According to r²SCAN, an O atom (bonded to 2 Ga; to 3 Ga without the defect; 2.38 Å from the defect) at an O vacancy (charge 0; the missing O was bonded to 1 In and 2 Ga; nearest metals In at 1.6 Å, Ga at 1.6 Å, Ga at 2.5 Å, Ga at 3.3 Å and Ga at 3.6 Å) in amorphous InGaZnO4 with a low mass density of 4.75 g cm⁻³ (remark: such values missed their lab check; a learned potential made the glass; includes a lasting rearrangement of the glass) has a quadrupole coupling C_Q of ¹⁷O of 4.79 MHz and a field-gradient asymmetry η of 0.64.